Simulation summary

When Se incorporated on the O sublattice (SeO) in beta-gallium oxide (q = +3, S = 1/2, 3-fold coordinated O site with a mean Ga–O distance of 1.91 Å, approximate C1 symmetry) is calculated with HSE06 (remark: this charge is never the stable one), the total net spin on gallium atoms is 0.03 electrons, the total net spin on oxygen atoms is 0.39 electrons and the total net spin on selenium atoms is 0.58 electrons. We ran r²SCAN with HSE06 band edges on Pd incorporated on the Sn sublattice (PdSn) in ordered inverse spinel zinc orthostannate (space group P4122, No. 91) (remark: less sure for a partly filled d or f shell; the host's gap may be too narrow) and found that its (+1/0) thermodynamic transition level above the valence band edge is 0.88 eV, its donor ionization energy (+1/0) is 2.39 eV, its acceptor ionization energy (0/−1) is 3.10 eV and its (0/−1) thermodynamic transition level below the conduction band edge is 0.17 eV. When the gas-phase dissociation Zr(OMe)4(OMe2) → Zr(OMe)3(OMe2) + OCH3 is calculated with r²SCAN-D4//ωB97X-D3(BJ) (remark: not checked against measurements), the 0 K bond dissociation energy is 4.61 eV. When the gas-phase dissociation CoCp(CO)(py)⁺ → Co(CO)(py) + Cp⁺ (py: pyridine) is calculated with ωB97M-V//ωB97X-D3(BJ) (remark: not checked against measurements), the dissociation energy (T = 0 K) is 5.71 eV. When an O atom (of a hydroxyl; neighbours Ga at 1.92 Å (which has 4 O), Zn at 2.05 Å (4 O), Zn at 2.16 Å (4 O); H at 1.005 Å; 1.01 Å from the defect) at an O vacancy holding two H (charge +2; as one H on metal and a hydroxyl; the missing O was bonded to 4 Zn; nearest metals Zn at 1.8 Å, Zn at 2.1 Å, Zn at 2.7 Å, Zn at 2.9 Å and Ga at 3.5 Å) in amorphous oxide with a metal composition of In:Ga:Zn = 1:3:6 is calculated with r²SCAN ΔSCF (remark: a learned potential made the glass; without the cell's charged background, about 0.2 eV higher per unit of positive charge), the O 1s core-level shift (CLS) from the mean O binding energy in the pristine film is 2.02 eV. We ran r2SCAN on a Ga atom (bonded to 5 O; 3.54 Å from the defect) at an O vacancy (charge +2; the missing O was bonded to 1 Ga and 2 Zn; nearest metals Zn at 1.8 Å, Ga at 1.9 Å, Zn at 2.2 Å, Ga at 3.1 Å and Zn at 3.4 Å) in amorphous Ga-Zn-O with Ga:Zn = 1:2 (remark: not checked against measurements; a learned potential made the glass; includes a lasting rearrangement of the glass; without the cell's charged background, about 0.2 eV higher per unit of positive charge; with the core hole its sign may differ) and found that its Ga 1s binding energy shift in the initial-state approximation, relative to the Ga mean in the pristine film is 0.07 eV and its Ga 1s binding energy shift in the initial-state approximation, relative to the same atom without the defect is 0.09 eV. When a Ga atom (neighbours O at 1.84, 1.89, 1.93 and 2.20 Å; H at 1.63 Å; nearest metal Zn at 2.89 Å; 1.63 Å from the defect) at an O vacancy holding two H (charge 0; as two H on metals; the missing O was bonded to 2 In, 1 Ga and 1 Zn; nearest metals Zn at 2.1 Å, Ga at 2.1 Å, In at 2.2 Å, In at 2.3 Å and In at 3.4 Å) in amorphous In-Ga-Zn oxide (In:Ga:Zn = 5:1:3) is calculated with LAK on r²SCAN geometries (remark: such values missed their lab check; a learned potential made the glass), the gallium-71 quadrupolar coupling C_Q is 11.3 MHz and the EFG tensor asymmetry is 0.42. When the gas-phase reaction ZrHCl3 + H2 → ZrH2Cl2 + HCl is calculated with ωB97X-D3(BJ), the distance between the newly bonded Zr and H atoms in the first product is 1.83 Å, the MBO(Zr–H) for the new bond in the first product is 0.97, the Zr Hirshfeld charge (first product) is 0.67 e, the distance between the newly bonded H and Cl atoms in the second product is 1.28 Å and the Mayer bond order (MBO) of the newly formed H–Cl bond in the second product is 0.99.